According to HSE06, Ga-on-As substitution close to the interface of a pseudomorphic In₀.₅Ga₀.₅As layer on InP(001) (9.6 Å deep in In₀.₅Ga₀.₅As from interface 2, site coordinated by 2 Ga and 2 In) (remark: one site in one model; one charge is only metastable; this method missed its lab check) has a transition level above valence band of In0.5Ga0.5As (-1/-2) of 0.77 eV, a transition level below conduction band of In0.5Ga0.5As (-1/-2) of -0.25 eV, a transition level above valence band of InP (-1/-2) of 1.23 eV and a transition level below conduction band of InP (-1/-2) of 0.09 eV.

According to TASK, a single In vacancy near where Al₂O₃ meets the As-terminated (001) face of In₀.₅Ga₀.₅As (depth 2.3 Å in In₀.₅Ga₀.₅As from interface 2, the lower (001) In₀.₅Ga₀.₅As face, As-terminated, in contact with Al₂O₃, bonded to 4 As) (remark: one site in one model; a metastable level in HSE06; the defect moves or rebonds away from this site; includes a wider rearrangement of the stack; the same calculation in HSE06 missed its lab check) has a transition level above valence band of In0.5Ga0.5As (-1/-2) of 0.21 eV.

At the TASK level, a vacant As site close to the coherent, pseudomorphic In₀.₅Al₀.₅As/In₀.₅Ga₀.₅As(001) interface (6.6 Å deep in In₀.₅Ga₀.₅As from interface 1, site coordinated by 2 Ga and 2 In) (remark: one site in one model; a metastable level in HSE06; the same calculation in HSE06 missed its lab check) shows a transition level above valence band of In0.5Ga0.5As (+1/0) of 0.69 eV.